- the gas-phase reaction CH2CHCHCCCH2 → CH2CHCCCCH + H2: ωB97M-V//PBE0-D3(BJ) (remark: this method missed its lab check on main-group barriers) transition-state enthalpy relative to reactants at 298 K, one step 350.6 kJ mol⁻¹
- titanium-doped wurtzite Al<sub>0.75</sub>Sc<sub>0.25</sub>N (12.5% of the cation sites) with 4.17% compensating cation vacancies, fully relaxed Al<sub>28</sub>Sc<sub>12</sub>Ti<sub>6</sub>N<sub>48</sub> supercell, one special quasi-random structure: DFT (PBEsol) static dielectric tensor component ε<sub>11</sub> = ε<sub>22</sub> at constant strain (3 ∥ c) 11.17, static dielectric constant along c at fixed strain 23.26
- gaseous AgI, name: silver monoiodide: ωB97X-D3(BJ) Hirshfeld charge q(Ag) 0.36 e, Hirshfeld charge q(I) -0.36 e
- bare (110) face of NiAl, C atom (bonded to 3 F and C) of intact adsorbed CF3COOH, θ = 1.08 nm⁻²: r2SCAN+rVV10 C-F bond length (min) 1.34 Å, maximum bond distance r<sub>max</sub>(C–F) 1.35 Å, bonded C–C distance 1.53 Å, height h above the top non-H atom of the adsorbate-free slab 2.9 Å
- non-polar orthorhombic (Pbcn) Hf0.5Zr0.5O2 with Ga on 3.12% of the cation sites and F on 1.56% of the anion sites, stress-free, one quasi-random Zr16Hf15GaO63F cell: r2SCAN+rVV10 average QTAIM atomic charge of Ga 2.05 e, average QTAIM atomic charge of Hf 2.74 e, average QTAIM atomic charge of Zr 2.70 e, average QTAIM atomic charge of O -1.36 e, average QTAIM atomic charge of F -0.81 e
- a free-standing (010) film of 6 cation layers cut from polar orthorhombic (Pca21) ZrO2, polar axis c, with 2 × (O replaced by 2 F) on each face per 27 Å² cell: r2SCAN+rVV10 (remark: not checked against measurements; it may have no barrier to the lower form; only metastable) mean cation–anion bond length in cation layer 1 (numbered from the higher-vacuum-level side) 2.094 Å, mean cation–anion bond length in cation layer 2 (numbered from the higher-vacuum-level side) 2.150 Å, mean cation–anion bond length in cation layer 3 (numbered from the higher-vacuum-level side) 2.149 Å, mean cation–anion bond length in cation layer 4 (numbered from the higher-vacuum-level side) 2.143 Å, mean cation–anion bond length in cation layer 5 (numbered from the higher-vacuum-level side) 2.144 Å, mean cation–anion bond length in cation layer 6 (numbered from the higher-vacuum-level side) 2.110 Å
- TiIrGe (titanium iridium germanide) (Pnma, No. 62), relaxed using the r2SCAN functional, b the shortest axis and c the longest: HSE06 + Boltzmann transport with a constant relaxation time (remark: the same calculation in r2SCAN missed its lab check on Hall coefficients for a constant mean free path) ordinary R<sub>H</sub> (B ∥ a, B → 0, 295 K) -0.879 ×10⁻¹⁰ m³/C, low-field Hall coefficient R<sub>0</sub> for H ∥ b at T = 295 K 1.05 ×10⁻¹⁰ m³/C, low-field ordinary Hall coefficient R<sub>H</sub> at 295 K for B ∥ c -1.19 ×10⁻¹⁰ m³/C, direction-averaged ordinary low-field Hall coefficient R<sub>H</sub> at 295 K (negative for electrons) -0.342 ×10⁻¹⁰ m³/C
- intermetallic K<sub>2</sub>Mg<sub>5</sub>Sn<sub>3</sub> (I4/mmm, No. 139), DFT-r2SCAN optimised crystal structure: r2SCAN + Boltzmann transport with a constant mean free path (remark: this method missed its lab check; the bands' parts of the mean Hall coefficient nearly cancel, so unequal scattering could change even its sign; so anisotropic that a polycrystal's value can lie far from the mean) 1/(e·abs(mean R<sub>H</sub>)) at 295 K 0.272 ×10²² cm⁻³, μ<sub>Hall</sub>/ℓ (T = 295 K, MFP ℓ in nm) 3.31 cm² V⁻¹ s⁻¹
- an isolated pair of neutral F and Sb atoms, lowest electronic state found, relative to the separate atoms: scalar-relativistic r2SCAN (remark: not checked against measurements) interaction energy at a separation of 1.1 Å 43.38 eV, interaction energy at a separation of 1.2 Å 23.82 eV, interaction energy at a separation of 1.3 Å 11.83 eV, interaction energy at a separation of 1.4 Å 4.606 eV, interaction energy at a separation of 1.5 Å 0.336 eV, interaction energy at a separation of 1.6 Å -2.111 eV
- the reaction TiF4* + SiCl3* → TiF3* + SiCl3F* on Si-terminated C54-TiSi2(111): r2SCAN+rVV10//rev-vdW-DF2 (remark: the same calculation in rev-vdW-DF2 missed its lab check; a lower path, on which other bonds change too, may exist; further bonds break past the saddle) activation barrier with respect to the separately adsorbed reactants 1.35 eV
- hydroxylated (-111) surface of monoclinic HfO<sub>2</sub> with 2.3 terminal and 2.3 bridging OH groups per nm², intact adsorbed Hf(MeCp)2Me(OMe), θ = 0.76 nm⁻²: r2SCAN on r2SCAN+rVV10 geometries adsorption-induced vacuum level shift ΔE<sub>vac</sub> (relative to the surface without adsorbate) -0.62 eV
- Ta in place of Li at the 180° domain wall on (11-20) in R3c LiTaO3, the Y wall, charge +4, defect at (0.25, 0.25, 0.25) of the non-polar parent's rhombohedral cell, one defect per 81 Å² of wall: HSE06 on r2SCAN+rVV10 geometries (remark: not checked against measurements; the periodic cell distorts the wall's potential step; uncorrected for its images' field, which can attract the wall) defect–wall interaction energy, with attraction counted as positive 0.041 eV, abs(E<sub>domain</sub> 1 − E<sub>domain</sub> 2) of the defect 0.000 eV